DFT results

At the r2SCAN level, Bi2MnO6 (P-31m, no. 162) (remark: not the ground state) shows a volumetric mass density of 8.413 g/cc, a nearest-neighbor distance averaged over all atoms of 2.011 Å, an a-axis length of 5.465 Å, a c lattice constant of 4.342 Å and an average distance from Bi to its 6 nearest neighbors of 2.230 Å.